Computed values

formula, space group, method, cell volume per atom [Å3/atom]
rhombohedral LaSbFe2O6, #146, GGA-PBE, 12.0
rhombohedral Cd2SiGeO6, #146, PET-MAD-S 1.6 (machine-learned potential), 10.8